compound & space group & system & functional & remark & result \\
\hline
TiGe3O6 & P4/mmm & - & RPBE & - & average electron effective mass 0.28 m₀ \\
YAl3O6 & R3 & under uniaxial strain of +2.4% in the [0001] direction, other dimensions fixed & PBEsol & - & average electron effective mass 0.41 m₀ \\
ZrHf2NbN4 & Cmmm & under uniaxial strain of +2.4% in the [010] direction, other dimensions fixed & PBE & - & density of electronic states g(E) within roughly 0.2 eV on either side of the Fermi level 0.373 states/eV per atom; strain energy 10.94 meV/atom; uniaxial stress (tension positive) 12.19 GPa \\
TaWMo2P4 & P-6m2 & - & r2SCAN & doubtful: it includes the strain energy of another functional's geometry & ΔHf -0.10 eV/atom \\